{"compound": "rhombohedral RbCaCl₃ (rubidium calcium chloride)", "space_group": "R3c", "system": "(11-20)-oriented surface, 7.5 Å thick", "method": "HSE06", "E_surf [J/m²]": 0.22}
{"compound": "orthorhombic InZn₂PN₄", "space_group": "Pmn2₁", "method": "HSE06", "length of lattice vector a [Å]": 6.378, "lattice constant b [Å]": 5.531, "lattice parameter c [Å]": 5.223}
{"compound": "tetragonal RhMnTiHf (1 1 0) surface", "space_group": "P4mm", "system": "6.5 Å thick", "method": "r2SCAN+rVV10", "remark": "doubtful", "magnetic moment [μ_B/atom]": 0.44}
{"compound": "monoclinic ZrBrCl", "space_group": "P2₁/m", "method": "LDA", "remark": "doubtful: the gap is so narrow that the bands may be inverted", "electron effective mass m* [m_0]": 0.61}
{"compound": "Ca2TaPt3Si4", "space_group": "P-4m2", "system": "neutral Si vacancy (site 1 of 3), 40-atom cell", "method": "HISS", "DOS within ~0.4 eV of EF [states/eV per atom]": 0.311}
{"compound": "monoclinic Zr₂Mg (10-11) surface", "space_group": "C2/m", "system": "8.2 Å thick", "method": "r²SCAN", "avg. NN distance rNN [Å]": 3.073, "z_max − z_min of the slab's atomic positions [Å]": 6.213, "closest atom–atom distance [Å]": 2.980}
{"compound": "rhombohedral Hf₂Cr₂C₃", "space_group": "R3m", "method": "SevenNet-l3i5 (machine-learned potential)", "remark": "doubtful: it relaxed to a cell whose proportions differ from the given one's by over 8%", "bulk modulus B0 [GPa]": 226}
{"compound": "monoclinic HgCd₂O₃", "space_group": "Cc", "method": "r2SCAN+D3(BJ)", "average distance from Hg to its 2 nearest neighbors [Å]": 2.108, "average distance from Cd to its 2 nearest neighbors [Å]": 2.246}
{"compound": "Mo₆WTa₂", "system": "(100) thin film, ~12 Å thick, indexed on the ordered crystal's axes, outermost Mo replaced by Co", "method": "PBEsol", "avg. NN distance rNN [Å]": 2.563, "vertical distance between the top and bottom atoms [Å]": 10.54, "separation between a replacement atom and the closest atom in the rest of the thin film [Å]": 2.281}
{"compound": "bcc gold", "system": "calcium substitutional (Ca_Au), 1-in-32 replacement", "method": "r²SCAN", "length of lattice vector a [Å]": 3.293, "average of the 8 shortest interatomic distances from the doping site [Å]": 2.930, "relative change in volume per atom [%]": 1.397}
{"compound": "rhombohedral nickel carbide", "system": "palladium atom occupying a nickel lattice site (Pd_Ni), 1-in-24 replacement", "method": "PBEsol", "substitution energy E_sub [eV]": 0.50}
{"compound": "Zr6RuSn2", "space_group": "P-62m", "system": "neutral Sn vacancy, 27-atom cell", "method": "r²SCAN", "average outward displacement of the defect's nearest neighbors [Å]": -0.096, "largest displacement of a host atom [Å]": 0.178}
{"compound": "hexagonal MoMnP₂ (11-20) surface", "space_group": "P6₃/mmc", "system": "6.4 Å thick", "method": "r²SCAN", "remark": "doubtful: the cell isn't fully relaxed", "E_surf [J/m²]": 1.89}
{"compound": "Cd3InAlO6", "space_group": "R3m", "system": "neutral Cd vacancy (site 1 of 3), 33-atom cell", "method": "r2SCAN+rVV10", "total spin magnetic moment of the cell [Bohr magnetons]": 2, "maximum spin magnetic moment on a single atom [Bohr magnetons]": 0.466}
{"compound": "orthorhombic CoLuH₃", "space_group": "Cmcm", "system": "neutral vacant hydrogen site (Va_H) (4-fold site), 30-site supercell, all Δμ = 0 relative to the elemental phases", "method": "PET-OMat-S (machine-learned potential)", "ΔEf [eV]": 0.82}
{"compound": "orthorhombic Zn₃S₂Te", "space_group": "Imm2", "system": "neutral vacant zinc site (Va_Zn) (next to 3 S and 1 Te), 30-site supercell", "method": "DD-r2SCANH", "remark": "doubtful: the k-mesh, or the interpolation on it, may be too coarse", "computed maximum bandgap in the neighbourhood of the Fermi energy [eV]": 2.273, "computed E_gap (HOMO-LUMO) [eV]": 0.280}
{"compound": "BaMgGa3", "space_group": "I-4m2", "method": "WC", "DOS within ~0.4 eV of EF [states/eV per atom]": 0.352}
{"compound": "TiMo2S6", "space_group": "Cm", "system": "V substituting for Mo (site 2 of 2), 1 in 6", "method": "r2SCAN+D3(BJ)", "substitution energy E_sub [eV]": -0.12}
{"compound": "monoclinic Bi₂Te₂Se", "space_group": "P2₁/m", "method": "MACE-MPA-0+D3(BJ) (machine-learned potential)", "V/N [Å³ per atom]": 32.3}
{"compound": "SrV2O6", "space_group": "C2/m", "system": "(010) surface, 7.3 Å film", "method": "r2SCAN+D3(BJ)", "E_surf [J/m²]": 0.74}
{"compound": "monoclinic Rb₅H₃Cl₂ (0 1 0) surface", "space_group": "C2/m", "system": "4.3 Å thick", "method": "HSE12s", "remark": "doubtful: the cells may differ in a second way, such as a distortion that only some of them made, so their differences needn't come from the stated change", "computed smallest valence-to-conduction band gap at the same k-point [eV]": 3.715}
{"compound": "monoclinic Hf₂Se₃ (0 1 0) surface", "space_group": "C2/c", "system": "22.3 Å thick", "method": "PBEsol", "DOS within ~0.2 eV of EF [states/eV per atom]": 0.472}
{"compound": "tetragonal NiGa₂O₄ (nickel gallate)", "space_group": "I4₁/amd", "system": "titanium atom occupying a gallium lattice site (Ti_Ga), 1-in-8 replacement", "method": "PBEsol", "DOS within ~0.4 eV of EF [states/eV per atom]": 0.461, "spin polarization ratio near the Fermi energy [%]": -99.93, "total spin magnetic moment of the cell [Bohr magnetons]": 7, "maximum spin magnetic moment on a single atom [Bohr magnetons]": 1.400}
{"compound": "trigonal Hf₃C₂N", "space_group": "P-3m1", "method": "PET-OMAD-S (machine-learned potential)", "bulk modulus B0 [GPa]": 241}
{"compound": "Zr3S2Se4", "space_group": "C2/m", "method": "rVV10", "E_f [eV atom⁻¹]": -1.44}
{"compound": "rhombohedral Al₆C₃N₂", "space_group": "R-3m", "system": "sulfur atom occupying a carbon lattice site (S_C) (6-fold site), 1-in-12 replacement", "method": "mBEEF", "remark": "doubtful: it includes the strain energy of another functional's geometry", "substitution energy E_sub [eV]": 1.90}
{"compound": "orthorhombic InMo₅V₆", "space_group": "Immm", "method": "SevenNet-l3i5 (machine-learned potential)", "V/N [Å³ per atom]": 15.0}
{"compound": "tetragonal Sn₄FeMn", "space_group": "I422", "system": "chromium atom occupying a manganese lattice site (Cr_Mn), 1-in-4 replacement", "method": "r2SCAN+rVV10", "DOS within ~0.4 eV of EF [states/eV per atom]": 0.516, "spin polarization ratio near the Fermi energy [%]": -19.43, "total spin magnetic moment of the cell [Bohr magnetons]": 19.68, "maximum spin magnetic moment on a single atom [Bohr magnetons]": 3.370}
{"compound": "pseudo-scheelite CsO₄I (0 0 1) surface", "system": "21.6 Å thick", "method": "HSE03+SOC", "computed smallest valence-to-conduction band gap at the same k-point [eV]": 4.558}
{"compound": "AuK₂Cs₃As₂", "system": "(11-20) thin film, ~9 Å thick, indexed on the ordered crystal's axes, outermost Au replaced by Cu", "method": "PBEsol", "CBM depth below vacuum [eV]": 2.11}
{"compound": "MgPb3S4", "space_group": "R-3m", "system": "neutral Mg-on-S antisite (next to 3 Mg and 3 Pb), 32-atom cell", "method": "PBEsol", "computed E_gap (HOMO-LUMO) [eV]": 0.000}
{"compound": "monoclinic InPd₂ (1 1 0) surface", "space_group": "C2/m", "system": "3.7 Å thick", "method": "BEEF-vdW", "remark": "doubtful: it includes the strain energy of another functional's geometry", "E_surf [J/m²]": 1.18}